Calculated properties

c-N4Zr3, Ga interstitial | r2SCAN | volume that one added Ga atom takes up: 36.2 Å³ | change of the cell's net moment with one Ga atom added: 0.00 μB
B2MgO6Sr2 (No. 12) | an estimate of Ce³⁺'s light (r2SCAN+U ΔSCF and a learned potential's force constants, scaled to measurement) | estimated energy of Ce³⁺'s 5d-4f emission: 2.82 eV
Sc4As3Te (Cmmm) | PBEsol | shear modulus: 56 GPa | Young's modulus: 138 GPa
Hg7Mg8O16Pb (No. 12) | B3LYP | net magnetic moment: 0.00 μB per atom
Zr2CoCuSn2 (I-42d), (110) surface | r2SCAN | adsorption energy of whole CH4 in r2SCAN: -0.32 eV
AlZr2 (3 2 1) surface (No. 140) | r2SCAN | surface energy: 1.88 J/m²
F48NbPd8Pt7 (No. 148) | r2SCAN0 | calculated band gap: 0.00 eV
LaOSbZn (1 0 0) surface (No. 129) | RPBE | adsorption energy of OH by RPBE: -0.85 eV
TbDy (P-6m2) | r2SCAN | bulk modulus: 41 GPa
ZrPd2P2 (P-3m1), (0001) surface | r2SCAN | surface energy: 0.83 J/m²
ordered Mg0.25Zn0.75Te (1 1 4) surface (No. 115) | r2SCAN+rVV10 | surface energy: 0.44 J/m²
FeSbSe (No. 14), Co dopant on a Fe site | r2SCAN, against HSE06's band edges | dopant donor level below the conduction-band bottom: 0.39 eV | defect's deepest level, from the nearer band edge: 0.39 eV
Cu4Ga4Ti3 (No. 71) | r2SCAN | shear modulus: 60 GPa | Young's modulus: 156 GPa
AlCo2O4 (No. 74), neutral O-site vacancy, O-rich chemical potentials | r2SCAN | formation energy: 4.78 eV
Sc2B (R-3m) | r2SCAN | largest atomic moment: 0.29 μB | magnetisation: 0.19 T | size of the spin polarisation at Fermi level: 58 % | lead of parallel spins over the best other order: 63.8 meV per magnetic atom
Nb4O5 (No. 65) | r2SCAN | formation energy: -2.40 eV per atom